Computed values

r²SCAN+rVV10 run on tetragonal TlInTe₂ (space group I4/mcm) finished: shear modulus = 16 GPa, Young's modulus = 40 GPa
r2SCAN meta-GGA run on Gd2Si2O7 (space group P21/c) finished: shear modulus = 54 GPa, Young's modulus = 139 GPa